Crystal & Case & Theory & Remark & Result \\
\hline
single gas-phase pair of neutral Cd and Ir atoms & lowest electronic state found, relative to the separate atoms & scalar-relativistic PBE0 & not checked against measurements; lacks spin-orbit coupling, which matters here & interatomic potential energy U(r) at r = 1.8 Å 8.373 eV; interatomic potential energy U(r) at r = 2 Å 2.600 eV; interatomic potential energy U(r) at r = 2.2 Å 0.254 eV; interatomic potential energy U(r) at r = 2.4 Å -0.720 eV \\
single gas-phase pair of neutral Cl and Pt atoms & lowest electronic state found, relative to the separate atoms & scalar-relativistic PBE0 & not checked against measurements & interatomic potential energy U(r) at r = 0.7 Å 601.9 eV; interatomic potential energy U(r) at r = 0.8 Å 360.6 eV; interatomic potential energy U(r) at r = 0.9 Å 217.6 eV \\
single gas-phase pair of neutral Na and Fe atoms & lowest electronic state found, relative to the separate atoms & scalar-relativistic CCSD(T) & not checked against measurements & interatomic potential energy U(r) at r = 0.45 Å 786.1 eV; interatomic potential energy U(r) at r = 0.5 Å 569.9 eV; interatomic potential energy U(r) at r = 0.6 Å 323.8 eV; interatomic potential energy U(r) at r = 0.7 Å 199.8 eV; interatomic potential energy U(r) at r = 0.8 Å 128.7 eV; interatomic potential energy U(r) at r = 0.9 Å 82.61 eV \\
an isolated pair of neutral N and Ni atoms & lowest electronic state found, relative to the separate atoms & scalar-relativistic LDA & not checked against measurements & interatomic potential energy U(r) at r = 0.125 Å 9493.7 eV; interatomic potential energy U(r) at r = 0.15 Å 6868.7 eV; interatomic potential energy U(r) at r = 0.2 Å 3891.2 eV; interatomic potential energy U(r) at r = 0.25 Å 2396.3 eV; interatomic potential energy U(r) at r = 0.3 Å 1582.6 eV; interatomic potential energy U(r) at r = 0.35 Å 1100.3 eV \\
single gas-phase pair of neutral Mo and Pd atoms & lowest electronic state found, relative to the separate atoms & scalar-relativistic r²SCAN & not checked against measurements & interatomic potential energy U(r) at r = 2.2 Å -1.436 eV \\
single gas-phase pair of neutral Ar and Lu atoms & lowest electronic state found, relative to the separate atoms & scalar-relativistic PBE0 & not checked against measurements & interatomic potential energy U(r) at r = 0.7 Å 553.4 eV; interatomic potential energy U(r) at r = 0.8 Å 340.9 eV; interatomic potential energy U(r) at r = 0.9 Å 214.4 eV; interatomic potential energy U(r) at r = 1 Å 138.8 eV; interatomic potential energy U(r) at r = 1.1 Å 92.71 eV; interatomic potential energy U(r) at r = 1.2 Å 63.07 eV \\
single gas-phase pair of neutral Kr and Tl atoms & lowest electronic state found, relative to the separate atoms & scalar-relativistic ωB97M-V & not checked against measurements; lacks spin-orbit coupling, which matters here & interatomic potential energy U(r) at r = 1.8 Å 12.94 eV; interatomic potential energy U(r) at r = 2 Å 6.609 eV; interatomic potential energy U(r) at r = 2.2 Å 3.389 eV; interatomic potential energy U(r) at r = 2.4 Å 1.713 eV; interatomic potential energy U(r) at r = 2.6 Å 0.835 eV; interatomic potential energy U(r) at r = 2.8 Å 0.378 eV \\
an isolated pair of neutral C and Ge atoms & lowest electronic state found, relative to the separate atoms & scalar-relativistic MP2 & not checked against measurements & interatomic potential energy U(r) at r = 0.4 Å 786.4 eV; interatomic potential energy U(r) at r = 0.45 Å 555.5 eV; interatomic potential energy U(r) at r = 0.5 Å 398.6 eV; interatomic potential energy U(r) at r = 0.6 Å 216.9 eV; interatomic potential energy U(r) at r = 0.7 Å 126.0 eV; interatomic potential energy U(r) at r = 0.8 Å 76.21 eV \\
single gas-phase pair of neutral Ga and Cs atoms & lowest electronic state found, relative to the separate atoms & scalar-relativistic MP2 & not checked against measurements & interatomic potential energy U(r) at r = 1 Å 192.6 eV; interatomic potential energy U(r) at r = 1.1 Å 126.7 eV; interatomic potential energy U(r) at r = 1.2 Å 85.86 eV; interatomic potential energy U(r) at r = 1.3 Å 59.25 eV; interatomic potential energy U(r) at r = 1.4 Å 41.30 eV; interatomic potential energy U(r) at r = 1.5 Å 28.97 eV \\
single gas-phase pair of neutral Nb and Sn atoms & lowest electronic state found, relative to the separate atoms & scalar-relativistic LDA & not checked against measurements & interatomic potential energy U(r) at r = 2.4 Å -2.803 eV \\
isolated system of two neutral lanthanum atoms & lowest electronic state found, relative to the separate atoms & scalar-relativistic LDA & not checked against measurements & interatomic potential energy U(r) at r = 1.4 Å 72.45 eV; interatomic potential energy U(r) at r = 1.5 Å 48.35 eV; interatomic potential energy U(r) at r = 1.6 Å 31.33 eV; interatomic potential energy U(r) at r = 1.8 Å 11.80 eV; interatomic potential energy U(r) at r = 2 Å 2.470 eV; interatomic potential energy U(r) at r = 2.2 Å -1.864 eV \\
single gas-phase pair of neutral P and Ir atoms & lowest electronic state found, relative to the separate atoms & scalar-relativistic LDA & not checked against measurements & interatomic potential energy U(r) at r = 0.6 Å 889.0 eV; interatomic potential energy U(r) at r = 0.7 Å 523.3 eV; interatomic potential energy U(r) at r = 0.8 Å 317.3 eV \\